Computed values

## bixbyite indium oxide, N incorporated on the O sublattice, charge-state-specific ground-state geometry
HSE06 results
remark: the supercell may bias an open shell's anisotropy; not checked against measurements
slope of the formation energy with tensile biaxial strain in the (001) plane (charge 0, minimum over orientations): -47 meV/%
slope of the formation energy with tensile biaxial strain in the (001) plane (charge 0, maximum over orientations): -7 meV/%
slope of the formation energy with tensile strain under uniaxial stress along [110] (charge 0, minimum over orientations): -32 meV/%
slope of the formation energy with tensile strain under uniaxial stress along [110] (charge 0, maximum over orientations): 2 meV/%

## monoclinic hafnium oxide, Sn incorporated on the Hf sublattice, charge -1, spin 1/2, about C1 symmetry, nucleus: Hf with 7 O at 2.06 to 2.23 Å, 4.0 Å from the atom with the most spin, mean of 2 alike
r²SCAN on HSE06 geometries results
remark: this charge is never the stable one; the isotropic part lacks core polarization
isotropic ¹⁷⁷Hf hyperfine coupling a: 5.79 MHz
axial ¹⁷⁷Hf hyperfine coupling b (A∥ = a + 2b): 0.70 MHz

## Mo(110) surface with a 1/2 ML (2×1) oxygen overlayer in threefold sites, surface Mo atom (bonded to O and 10 Mo, and to N of the adsorbate; 1.0 Å below the adsorbate-free surface's top heavy atom) beside intact adsorbed HNMe2, adsorbed at an areal density of 0.89/nm²
PBEsol ΔSCF on r²SCAN+rVV10 geometries results
remark: its lab check passed, but had no case like this
core-level Mo 3d5/2 binding energy (from the Fermi level, calibrated to one measured line): 228.12 eV
core-level Mo 3d5/2 binding-energy shift (relative to the substrate's own line): 0.23 eV

## one Cr atom on free-standing monolayer 1H-MoTe2 with two Te vacancies, one in each face and as close as they can be, at the transition state for passing through
r²SCAN+rVV10 results
distance from the sheet's mid-plane: 1.65 Å
Bader charge of Cr: 0.59 e
Hirshfeld moment of Cr: 3.33 μB
net spin moment: 2 μB
shortest Cr-Mo distance: 2.35 Å
shortest Cr-Te distance: 2.65 Å

## non-crystalline In–Ga–Zn oxide with [In]:[Ga]:[Zn] = 10:1:1, In atom (bonded to 4 O; 3.83 Å from the defect) at interstitial H (charge +1; as a hydroxyl; nearest metals Zn at 2.2 Å, In at 2.6 Å, In at 2.7 Å, In at 2.8 Å and In at 2.9 Å)
r²SCAN results
remark: not checked against measurements; a learned potential made the glass; without the cell's charged background, about 0.2 eV higher per unit of positive charge; with the core hole its sign may differ
initial-state In 1s binding-energy shift (relative to its element's mean in the defect-free film): 0.15 eV
initial-state In 1s binding-energy shift (relative to the same atom without the defect): 0.10 eV

## gas-phase reaction Ta(vinyl)F4 → TaHF4 + C2H2
transition-state theory on PBE0-D3(BJ) results
remark: not checked against measurements; the saddle lies below the separated products
log10 of the high-pressure rate constant in s⁻¹ (200 °C): -10.2
log10 of the high-pressure rate constant in s⁻¹ (300 °C): -6.1
log10 of the high-pressure rate constant in s⁻¹ (400 °C): -3.2

## aqueous Si-O bond rupture in the Si(NH2)3-OSiH3 cluster model of Si oxynitride with HF as the etching species, 3 additional explicit H₂O, etchant at 1 mol L⁻¹, associative reaction path
DLPNO-CCSD(T)/CBS//B3LYP-D4 plus ωB97M-V/SMD solvation results
remark: this method missed its lab check; the change with temperature is unreliable; probably overstates the barrier, as another protonated group would leave first
log10 of the Eyring rate per bond in s⁻¹ (80 °C, 1 mol/L of etchant): 0.7

## amorphous phase of InGaZnO4 (270 K/ps quench), O atom (bonded to 2 In and 1 Ga; 2.35 Å from the defect) at an O vacancy (charge 0; the missing O was bonded to 1 In, 1 Ga and 2 Zn; nearest metals In at 1.6 Å, Zn at 1.8 Å, Ga at 2.3 Å, Zn at 2.8 Å and Ga at 3.4 Å)
r²SCAN results
remark: not checked against measurements; a learned potential made the glass; with the core hole its sign may differ
initial-state O 1s binding-energy shift (relative to its element's mean in the defect-free film): 0.02 eV
initial-state O 1s binding-energy shift (relative to the same atom without the defect): 0.28 eV

## the gas-phase dissociative ionization e⁻ + ZrF(OH) → Zr(OH) + F⁺ + 2 e⁻
B2GP-PLYP-D3(BJ)//ωB97X-D3(BJ) results
remark: not checked against measurements; a ground state's spin is unsure; spin-contaminated
thermochemical threshold energy at 0 K: 24.05 eV

## non-crystalline In–Ga–Zn oxide with [In]:[Ga]:[Zn] = 1:3:6, Zn atom (bonded to 3 O; to 4 O without the defect; 2.12 Å from the defect) at an O vacancy (charge 0; the missing O was bonded to 2 Ga and 2 Zn; nearest metals Ga at 1.4 Å, Ga at 1.6 Å, Zn at 2.1 Å, Zn at 2.5 Å and Zn at 3.3 Å)
HSE06 on r²SCAN geometries results
remark: such values missed their lab check; a learned potential made the glass
quadrupole coupling C_Q of ⁶⁷Zn: 35.9 MHz

## α-gallium nitride, H interstitial, charge-state-specific ground-state geometry
HSE06 results
remark: not checked against measurements
lowest principal value of the elastic dipole (positive if it expands the crystal) (charge +1, Fermi level at the valence band top): 8.1 eV
middle principal value of the elastic dipole (positive if it expands the crystal) (charge +1, Fermi level at the valence band top): 8.1 eV
highest principal value of the elastic dipole (positive if it expands the crystal) (charge +1, Fermi level at the valence band top): 9.9 eV

## clean Ru(0001), reaction Hf(MeCp)2Me(OMe) → C14H19HfO* + H* (by C-H scission; Hf(MeCp)2Me(OMe) = methoxo(methyl)bis(methylcyclopentadienyl)hafnium) at a full inhibitor layer of butylphosphonic acid (bound by BuPO3H2 → PC4H10O3* + ½ H2; 5.7 per nm²), less one molecule per cell,, slab cell with a surface area of 1.57 nm²
optB88-vdW//r²SCAN+rVV10 results
remark: not checked against measurements; a product has no bond to the surface, and might desorb; the reference layer relaxed to a lower form
reaction energy (from the separated reactants to the adsorbed products): 0.31 eV

## surface reaction SiF2CH3(a) → CH3(a) + SiF2(a) over Si-terminated IrSi(011) (axes b < a < c)
optB88-vdW//rev-vdW-DF2 results
remark: not checked against measurements
reaction energy (each species adsorbed separately): -0.51 eV

## ClF3 precursor or reactant on a fluorinated monoclinic ZrO2(-111) surface with 18.0 fluorine atoms per nm², intact molecule, surface coverage 0.75 nm^-2
r²SCAN+rVV10 results
remark: not checked against measurements; partly dissociated, with a bond stretched by over 18%; the surface is metastable, as it has a lower form; a bond of the surface opens
adsorption energy (negative if bound): -0.94 eV

## an O vacancy near the interface of amorphous SiO2 on amorphous InGaZnO4 (model 2), 1.8 Å into the amorphous SiO2 from interface 2, total charge +2, reaction: H in the O vacancy + H on a nearby anion → the vacancy + H2
r²SCAN results
remark: one path at one site in one model; not checked against measurements
forward barrier: 1.55 eV
reverse barrier: 1.12 eV
reaction energy (final less initial state): 0.44 eV

## gaseous OCH2CF3, name: 2,2,2-trifluoroethoxyl radical
ωB97M-V//ωB97X-D3(BJ) results
O 2p share of the extra electron's orbital in the relaxed anion: 82 %
H 1s share of the extra electron's orbital in the relaxed anion: 15 %
root-mean-square radius of the extra electron's orbital in the relaxed anion: 1.3 Å